Calculated properties

Crystal, Symmetry, Functional, Result
BaAgZrF7, Pnma, r2SCAN shifted to the HSE06 gap, refractive index at 589 nm (along a) 1.60; refractive index at 589 nm (along b) 1.61; refractive index at 589 nm (along c) 1.58
Ca2AlTaO6, P4mm, r2SCAN shifted to the HSE06 gap, refractive index at 589 nm (across c) 2.06; refractive index at 589 nm (along c) 1.98
CsZnGaAs2, C2/m, r2SCAN+rVV10 shifted to the HSE06 gap, refractive index at 589 nm (nearly perpendicular to the ab plane) 3.18; refractive index at 589 nm (along b) 3.34; refractive index at 589 nm (at 4° from a) 3.79
Pb3P4O13, P-1, r2SCAN shifted to the HSE06 gap, refractive index at 589 nm (nearly perpendicular to the ac plane) 1.85; refractive index at 589 nm (at 21° from a) 1.86; refractive index at 589 nm (at 36° from c) 1.87
ordered Ba0.5Ca0.5MoO4, I-4m2, r2SCAN shifted to the HSE06 gap, refractive index at 589 nm (across c) 1.88; refractive index at 589 nm (along c) 1.99
Na2PbUBr8, P2/m, r2SCAN+U shifted to the HSE06 gap, refractive index at 589 nm (at 36° from a) 1.86; refractive index at 589 nm (nearly perpendicular to the ac plane) 1.95; refractive index at 589 nm (at 39° from c) 1.98
AsP2BrO8, C2/m, r2SCAN shifted to the HSE06 gap, refractive index at 589 nm (at 36° from c) 1.64; refractive index at 589 nm (along b) 1.64; refractive index at 589 nm (at 47° from a) 1.90
ordered Ba0.5Ca2.5As2, C2/m, r2SCAN+rVV10 shifted to the HSE06 gap, refractive index at 589 nm (along b) 3.18; refractive index at 589 nm (at 46° from c) 3.22; refractive index at 589 nm (at 41° from a) 3.47